nitrogen on the oxygen site with added hydrogen near the interface of a-HfO2 on a-In3GaZn2O8, a-In3GaZn2O8 side of interface 1, d = 6.4 Å; r2SCAN meta-GGA (remark: one site in one model; includes a wider rearrangement of the stack; its depth differs with its charge; the passivant doesn't stay bonded at the defect; not checked against measurements); E_bind (> 0 if bound) relative to interstitial H 6.3 Å into amorphous In3GaZn2O8, EF at VBM (a-In3GaZn2O8): -0.31 eV